Computed values

PET-OMAD-S (machine-learned potential) gives Cu2CdGeS2Se2 (C2) a softest optical mode frequency at q = 0 (negative if unstable) of 51.06 cm^-1.
SevenNet-l3i5 (machine-learned potential) predicts that Ga2Mg2O5 (R3m, rhombohedral) has a softest optical mode frequency at q = 0 (negative if unstable) of 67.16 cm^-1.
DFT-PBEsol predicts that NiSiZr (Imma, orthorhombic) has a softest optical mode frequency at q = 0 (negative if unstable) of 134.9 cm^-1, an e-ph coupling constant of 0.346 and a mean free path of electrons at 300 K of 3.725 nm.
DFT-HSE06 gives Ag3KSe4Zr (P-43m, cubic) (+0.8% uniaxial strain parallel to [110]) a softest optical mode frequency at q = 0 (negative if unstable) of 39.18 cm^-1.
DFT-HSE06 predicts that C15 Cr2Nb (Fd-3m, cubic) (-1.2% uniaxial strain parallel to [110]) has a softest optical mode frequency at q = 0 (negative if unstable) of 197.8 cm^-1.
DFT-PBEsol gives MgNV3 (Pm-3m, cubic) a softest optical mode frequency at q = 0 (negative if unstable) of 144.6 cm^-1.
MACE-MPA-0 (machine-learned potential) predicts that AgHfIn (P63/mmc, hexagonal) has a softest optical mode frequency at q = 0 (negative if unstable) of 48.11 cm^-1.
DFT-r2SCAN gives AcCsSe2 (P63/mmc, hexagonal) a softest optical mode frequency at q = 0 (negative if unstable) of 25.42 cm^-1, an average high-frequency dielectric constant of 4.465, a long-wavelength index of refraction (isotropic average) of 2.113 and an optical anisotropy Δn (ne − no) of -0.154.
PET-MAD-S 1.6 (machine-learned potential) predicts that HLiSZn (R-3m, rhombohedral) has a softest optical mode frequency at q = 0 (negative if unstable) of 64.33 cm^-1.
PET-MAD-S 1.6 (machine-learned potential) gives Ag2BaPd (R-3m, rhombohedral) a softest optical mode frequency at q = 0 (negative if unstable) of 44.79 cm^-1.
EAM (force field) predicts that beta1-Cu3Al (Fm-3m) has a softest optical mode frequency at q = 0 (negative if unstable) of 160.9 cm^-1.
DFT-PBEsol gives Y2PdAg (P4/mmm) a softest optical mode frequency at q = 0 (negative if unstable) of 83.39 cm^-1, a basal-plane resistivity due to electron-phonon scattering at 300 K of 19.08 micro-ohm cm, a ρc (phonon-limited, 300 K) of 20.29 micro-ohm cm, an e-ph coupling constant of 0.511 and a mean free path of electrons at 300 K of 5.131 nm.
DFT-PBEsol gives GeLu2Rh3 (R-3m, rhombohedral) a softest optical mode frequency at q = 0 (negative if unstable) of 58.02 cm^-1, a basal-plane resistivity due to electron-phonon scattering at 300 K of 48.24 micro-ohm cm, a ρc (phonon-limited, 300 K) of 15.63 micro-ohm cm, an e-ph coupling constant of 0.538 and a mean free path of electrons at 300 K of 5.277 nm.
DFT-HSE06 gives SnTi2 (P63/mmc, hexagonal) (at 4 GPa) a softest optical mode frequency at q = 0 (negative if unstable) of 98.53 cm^-1.
MACE-MPA-0 (machine-learned potential) predicts that AlCo2Mn (Fm-3m, cubic) (ε_biax = -0.8% in the (001) plane) has a softest optical mode frequency at q = 0 (negative if unstable) of 221.0 cm^-1.
DFT-PBEsol gives InLaN4Sc2 (I4/mmm, tetragonal) a softest optical mode frequency at q = 0 (negative if unstable) of -320.2 cm^-1.